Computed values

Ca12Ga8Al3Si12AsN36 [P1], B on Si's site by derived from HSE06, and from the study of a defect (r2SCAN, against HSE06's band edges) => distance from the dopant's acceptor transition level to the nearer of the VBM and CBM 1.39 eV
Nb2Cu2TlRb3O2Te6 [P21], Sb-on-Te substitution by derived from HSE06, and from the study of a defect (r2SCAN, against HSE06's band edges, with one trapped carrier's self-interaction removed) => distance from the dopant's acceptor transition level to the nearer of the VBM and CBM 0.97 eV